crystal, functional, remark, migration energy of the Ta–vacancy pair on Ir sites along [11̄0] [eV], migration energy of the Ta–vacancy pair on Ir sites along [332̄] [eV]
Ta grain-boundary diffusion in the Σ = 11 (113)[11̄0] symmetric tilt GB of FCC Ir, RPBE, the same calculation in r2SCAN missed its lab check, 1.31, 2.44